Simulation summary

Task: estimate the HSE06 result for AgCuPt2Mn4 in C222 (+2% biaxial strain in the (001) plane).
Answer: density of states within about 0.2 eV of the Fermi level 0.291 states/eV per atom, spin polarisation near the Fermi level -0.77 % and largest spin moment on one atom 4.322 μB